orthorhombic K₂PdSe₂ [Cmc2₁] by SevenNet-0 (machine-learned potential) → minimum optical phonon frequency ω_min at the Γ point (imaginary modes negative) 24.20 cm⁻¹
trigonal Ba₃Ga₃Ge₂SbO₁₄ [P321] by r2SCAN → minimum optical phonon frequency ω_min at the Γ point (imaginary modes negative) 76.78 cm⁻¹, mean high-frequency relative permittivity 3.337, zero-frequency electronic refractive index (directional average) 1.827, linear birefringence (e-ray index minus o-ray index) 0.012